Computed values

methylated a-SiO₂ (SiOCH model) with 2.8 Si-CH₃ and 1.4 OH per nm², reaction C4H10O3P* + H2O → BuPO3H2 + OH* at a full inhibitor layer of butylphosphonic acid (bound by BuPO3H2 + OH* → PC4H10O3* + H2O; 0.7 per nm²), lateral cell area: 1.45 nm²
functional: HSE06-D3(BJ)//r2SCAN+rVV10
remark: r2SCAN+rVV10 missed its lab check on layers' densities and losses; one patch of a glass that a learned potential made; the products lie above the transition state; the saddle covers only an earlier part of the step; the slab may have a lower form
activation barrier (from the adsorbed state): 0.67 eV
transition-state energy (relative to the separated reactants): 0.17 eV

H-passivated Si(100)-2×1 with each dimer atom bonded to one H, reaction Si-H* + Ru(cymene)(chd) → Si-Ru(chd)(cymene·H)* (Ru(cymene)(chd) = (1,3-cyclohexadiene)(p-cymene)ruthenium), lateral cell area: 1.18 nm²
functional: HSE06-D3(BJ)//r2SCAN+rVV10
remark: r2SCAN+rVV10 missed its lab check on barriers; a higher saddle may lie on the way; a lower path may exist; crowded by its periodic images
activation barrier (from the adsorbed state): 1.10 eV

H-covered Si(111) surface, apart from the reacting sites, reaction Cl* + H* → HCl(g) (recombinative desorption) at two neighbouring top atoms (Si-Cl and Ge-H), 1.15 nm² slab cell
functional: HSE06-D3(BJ)//r2SCAN+rVV10
remark: r2SCAN+rVV10 missed its lab check on barriers; a state with two lone dangling bonds may have a lower, spin-polarized form; the saddle may be that of another motion
activation barrier: 2.68 eV
reverse barrier (from the adsorbed products): 0.03 eV
overall barrier (largest rise from any state to a later one, desorption included): 2.92 eV

bare β-Si3N4(10-10), etch step CH3Cl(g) → CH3 (on 1 N) + Cl (on 1 Si), with the surface's N-Si parted (CH3Cl breaking its C-Cl bond), 1.32 nm² cell
functional: RPBE//r2SCAN+rVV10
remark: not checked against measurements
activation barrier (from the adsorbed state): 0.66 eV
transition-state energy (relative to the separated reactants): 0.11 eV
reverse barrier: 3.45 eV

bare anatase TiO2(101), etch step CH3F(g) → CH3 (on 1 O) + F (on 1 Ti) (CH3F breaking its C-F bond), 1.16 nm² cell
functional: r2SCAN+rVV10
remark: not checked against measurements
activation barrier (from the adsorbed state): 1.56 eV
transition-state energy (relative to the separated reactants): 0.90 eV
reverse barrier: 2.20 eV